Calculated properties

MgMnTe2 (space group P3m1, No. 156) / HSE06 / calculated band gap: 2.52 eV
Cs2AgVS4 (space group Fddd) / HSE06 / magnetic moment: 0.00 Bohr magnetons per atom
CaB2O4 (space group P21/c, No. 14) / DD-r²SCANH / offset of the lowest direct gap above the band gap computed with DD-r²SCANH: 0.00 eV
Y2CoNi9 (space group Cmmm, No. 65) / r2SCAN / ρ: 7.95 g cm⁻³ / decomposition energy (negative if stable): 12 meV/atom / crystal binding energy relative to isolated atoms: 4.84 eV atom⁻¹ / D(EF): 0.75 per eV per atom
Co3IrPt2 (space group P4/mmm, No. 123) / r2SCAN / G: 109 GPa / Young modulus: 283 GPa
Co2NiCu6 (space group P-3m1) / r2SCAN / ρ: 9.20 g cm⁻³ / decomposition energy (negative if stable): 46 meV/atom / crystal binding energy relative to isolated atoms: 4.12 eV atom⁻¹ / D(EF): 0.49 per eV per atom
NiFe2SiO6 (space group P2/c, No. 13) / r²SCAN+U / calculated direct band gap: 2.50 eV
BaTcO3 (space group Pm-3m, No. 221), (211) slab / r2SCAN / surface energy γ: 1.48 J m⁻²
MoSi2O6 (space group C2/m, No. 12), ISPIN = 1 / r²SCAN+rVV10 / ρ: 3.76 g cm⁻³ / crystal binding energy relative to isolated atoms: 6.27 eV atom⁻¹ / D(EF): 0.401 per eV per atom
ZrO(CO3) (space group P21/m, No. 11) / r²SCAN+rVV10 / E_form: -2.54 eV atom⁻¹
Ba3Tc2O7 (space group I4/mmm) / r2SCAN / atomic volume: 14.5 A^3/atom
Ag5AlS4 (space group P21, No. 4) / r²SCAN+rVV10 / atomic volume: 19.5 A^3/atom
SrScO (space group P4/nmm, No. 129) / r2SCAN / ρ: 3.09 g cm⁻³ / decomposition energy (negative if stable): 62 meV/atom / crystal binding energy relative to isolated atoms: 4.97 eV atom⁻¹ / D(EF): 0.40 per eV per atom
Ca3Fe2B4C4AsP (space group Aea2) / r2SCAN / ρ: 3.72 g cm⁻³ / decomposition energy (negative if stable): 46 meV/atom / crystal binding energy relative to isolated atoms: 5.66 eV atom⁻¹ / D(EF): 0.04 per eV per atom
Nb2Ni3P4 (space group P2/m, No. 10) / r²SCAN+rVV10 / magnetic moment: 0.00 Bohr magnetons per atom
Zn2InO4 (space group P2/m) / r2SCAN / calculated band gap: 1.21 eV